Calculations on Al4 Pt1 Si1 in #166 with PET-OMat-S (machine-learned potential) yield a volume of 18 A^3/atom.

Calculations on Hf2 Se6 Sn1 in #164 with PET-MAD-S 1.6+D3(BJ) (machine-learned potential) yield a volume of 26 A^3/atom.

Calculations on TiSnO4 in I-4m2 with r2SCAN meta-GGA yield a volume of 13 A^3/atom.

With DFT-LDA, we obtain for Hf2 Sn1 in #65 (-1% biaxial strain in the (100) plane) a volume of 20 A^3/atom.